Calculated properties

| Crystal | Space group | Case | Method | Remark | Relaxed cleavage energy (sum over both faces, 1×1 cell) [J/m²] | Unrelaxed cleavage energy (total for both faces) [J/m²] | Maximum traction under rigid separation (estimated at the r2SCAN peak-traction opening) [GPa] |
|---|---|---|---|---|---|---|---|
| cubic Al | Fm-3m | brittle cleavage parallel to the (210) crystallographic plane, cut across the 0.89 Å interlayer gap | PBEsol on rescaled r2SCAN geometries | not checked against measurements | 2.41 | 2.47 | 12.6 |